Computed values

formula	space group	case	functional	average volume per atom [Å³ per atom]
orthorhombic C₄H₆N₂Te₂Pb	Pmmn	pressurized to 1 GPa	HSE06+D3	15.9
HfNb5MoN7	I4mm	-	MACE-MPA-0 (machine-learned potential)	11.1